{"compound": "an O vacancy near the interface of amorphous ZrO2 on amorphous Al2O3", "system": "0.1 Å into the amorphous Al2O3 from interface 1", "method": "HISS", "remark": "one site in one model; includes a wider rearrangement of the stack; a lower structure may be missing; the same calculation in HSE06 missed its lab check", "transition level above valence band of amorphous ZrO2 (+2/0) [eV]": 4.74}